When Hg6AsP3Cl4 (space group P1, no. 1) is calculated with PET-OMat-S (machine-learned potential) (remark: doubtful: it includes the strain energy of another functional's geometry), the Hg3As2Cl2–Hg3P2Cl2 mixing energy (P-1 endmembers as reference) is 2.242 meV atom⁻¹.
We ran HSE06 on the (110) surface of Mg3ZnAl (space group C2/m) (8.3 Å film) and found that its density of states within about 0.2 eV of the Fermi energy is 0.402 states/eV per atom.
Measurements on TiN (Fm-3m) find a bulk modulus of 277 GPa. When TiN is calculated with optPBE-vdW, the K0 is 273 GPa.
We ran r²SCAN on an arsenic atom occupying a silicon lattice site (AsSi) in GdIr2Si2 (space group I4/mmm, no. 139) (1/10 substitution) (remark: not the ground state) and found that its substitution energy is 1.0 eV.
We ran HISS on the (11-20) In4N3As surface (space group P3m1, no. 156) (7.3 Å thin film) and found that its electron affinity χ is 4.4 eV.
When Sr2PoS (space group P4/mmm) is calculated with r2SCAN+D3(BJ)-ATM, the highest Gamma-point phonon wavenumber of the calculated cell is 166.7 1/cm and the SrPo–SrS mixing energy (Fm-3m endmembers as reference) is 152.4 meV atom⁻¹.
When a neutral antimony-site vacancy (VSb) in PdSbF6 (space group Fm-3m, no. 225) (supercell size: 32 atoms) is calculated with PBEsol+DMFT, the largest screened d-shell local moment in the paramagnetic phase is 1.909 Bohr magnetons and the largest instantaneous d-shell moment m_inst is 1.933 Bohr magnetons.
When a manganese atom occupying a copper lattice site (MnCu) in La2CuO4 (space group Cmce, no. 64) (1/4 substitution) is calculated with LDA, the density of states within about 0.4 eV of the Fermi energy is 0.126 states/eV per atom, the spin polarization near the Fermi level is 20.85 %, the total spin moment per cell is 4.238 Bohr magnetons and the highest spin moment of any atom is 3.814 Bohr magnetons.
When the (110) PdNiZnIn surface (space group F-43m, no. 216) (6.5 Å thin film) is calculated with vdW-DF-cx, the density of states within about 0.2 eV of the Fermi energy is 0.514 states/eV per atom.
When a neutral arsenic-on-aluminum antisite (AsAl) (site 2 of 2) in GaAl2BAs4 (space group R3m, no. 160) (32-atom supercell, referenced to the pure elements) is calculated with MACE-MPA-0 (machine-learned potential), the ΔEf is 1.8 eV.
We ran HISS on Ba2IrPtGe (space group P4/nmm) and found that its density of states within about 0.4 eV of the Fermi energy is 0.300 states/eV per atom.
We ran optB86b-vdW on a neutral scandium-site vacancy (VSc) in ScRu2P2 (space group I4/mmm, no. 139) (supercell size: 25 atoms) and found that its density of states within about 0.4 eV of the Fermi energy is 0.412 states/eV per atom.
When a neutral tantalum-site vacancy (VTa) in TaCuGaAl (space group Pmmm, no. 47) (supercell size: 32 atoms) is calculated with r²SCAN, the average outward movement of the atoms coordinating the defect site is -0.070 Å and the maximum displacement of a host atom from its unrelaxed position is 0.111 Å.
We ran PBEsol on a neutral C vacancy in Nb4GeC2Sb (space group P-6m2) (32-atom cell) and found that its density of states within about 0.4 eV of the Fermi energy is 0.473 states/eV per atom.
When a neutral Cl-on-Br antisite in Cs2OsCl4Br2 (space group I4/mmm) (36-atom cell, from the pure elements) is calculated with MACE-MPA-0 (machine-learned potential), the ΔEf is -0.3 eV.
We ran PET-OMat-S (machine-learned potential) on a neutral phosphorus-site vacancy (VP) (site 6 of 7) in InGa2Al4P7 (space group Imm2, no. 44) (28-atom supercell, referenced to the pure elements) and found that its ΔEf is 2.7 eV.
When the (11-20) ordered GeHf0.5Ti0.5O3 surface (space group R3m, no. 160) (8.4 Å thin film) is calculated with PBEsol, the specific surface energy is 0.8 J m⁻².
When a neutral interstitial hydrogen atom (H_{i}) in WMo2Se2Te4 (space group P-6m2, no. 187) (supercell size: 36 atoms) is calculated with r²SCAN (remark: doubtful), the total spin moment per cell is 0.250 Bohr magnetons and the highest spin moment of any atom is 0.130 Bohr magnetons.
We ran PBEsol on ordered InP0.4Sb0.6 (space group Imm2, no. 44) and found that its ΔHf is -0.1 eV/atom.
We ran PBEsol on a (001) film of Pb2O3 (about 9 Å thick, with Ge for the outermost Pb) and found that its ionization energy is 5.6 eV.
When a tantalum atom occupying a titanium lattice site (TaTi) (site 1 of 3) in ordered Hf0.5Ti1.5CAs (space group P3m1, no. 156) (1/12 substitution) is calculated with r2SCAN+SOC (remark: doubtful: it includes the strain energy of another functional's geometry), the substitution energy is 0.3 eV.
We ran HSE06 on a neutral oxygen-site vacancy (VO) (next to 1 Cu) in Ba2CuO4 (space group I4/mmm, no. 139) (35-atom supercell, referenced to the pure elements) (remark: doubtful: it includes the strain energy of another functional's geometry) and found that its ΔEf is -0.1 eV.
When ordered AlSb0.25P0.75 (space group P-43m, no. 215) is calculated with r2SCAN+D4 (remark: doubtful: it includes the strain energy of another functional's geometry), the AlP–AlSb mixing energy (F-43m endmembers as reference) is 64.40 meV atom⁻¹.
When a rhenium atom occupying a titanium lattice site (ReTi) in CaTi2O4 (space group Cmcm, no. 63) (1/12 substitution) is calculated with SG4 (remark: doubtful: it includes the strain energy of another functional's geometry), the substitution energy is 5.4 eV.